Compound & Symmetry & Case & Functional & Remark & Result \\
\hline
LaCoNb2O7Br & P4/mmm & biaxial ε∥ = +1.5%, (001) plane & DFT-r2SCAN & - & density of states within about 0.4 eV of the Fermi level 0.245 states/eV per atom; spin polarisation near the Fermi level -94.82 %; largest spin moment on one atom 2.640 μB; energy relative to the unstrained cell 4.178 meV/atom; mean in-plane stress, positive in tension 3.162 GPa \\
NiCo5Ge3 & P63/mcm & 6 GPa & DFT-PBEsol & - & density of states within about 0.4 eV of the Fermi level 1.036 states/eV per atom; spin polarisation near the Fermi level -13.98 %; largest spin moment on one atom 0.428 μB \\
Nb3WFe2 & P4/mmm & spins alternating (100) planes & DFT-PBEsol & - & density of states within about 0.4 eV of the Fermi level 0.943 states/eV per atom; largest spin moment on one atom 0.938 μB; energy relative to the ferromagnetic start 18.30 meV per Fe atom \\
In5AlP2As4 & P4mm & - & DFT-HSE06 & - & density of states within about 0.4 eV of the Fermi level 0.349 states/eV per atom \\
MnCo2Al & Pm-3m & - & DFT-r2SCAN & doubtful: the average over energy may be far from the value at the Fermi level itself, and can even change the other way & density of states within about 0.4 eV of the Fermi level 0.812 states/eV per atom \\
Sn5C & Fmmm & - & DFT-r2SCAN & - & density of states within about 0.4 eV of the Fermi level 0.290 states/eV per atom \\
V3Se & I-42m & uniaxially strained by +4.5% along [001] & DFT-HSE06 & - & density of states within about 0.4 eV of the Fermi level 0.525 states/eV per atom \\
MgSn2HgSe4 & P2/m & - & DFT-r2SCAN & - & density of states within about 0.4 eV of the Fermi level 0.203 states/eV per atom \\
Y5ScPt3Pd3 & Imm2 & - & DFT (LDA) & - & density of states within about 0.4 eV of the Fermi level 0.641 states/eV per atom \\
PdSiTe & Pca21 & +2% biaxial strain in the (100) plane & DFT-r2SCAN & doubtful: the average over energy may be far from the value at the Fermi level itself, and can even change the other way & density of states within about 0.4 eV of the Fermi level 0.194 states/eV per atom \\
PdAuAl2 & P4/mmm & - & DFT (LDA) & - & density of states within about 0.4 eV of the Fermi level 0.239 states/eV per atom; energy relative to the P-3m1 structure -82.50 meV/atom \\
Au5Co & Cmmm & in the ferromagnetic phase & N12 & - & density of states within about 0.4 eV of the Fermi level 0.727 states/eV per atom; spin polarisation near the Fermi level -60.30 %; largest spin moment on one atom 1.587 μB \\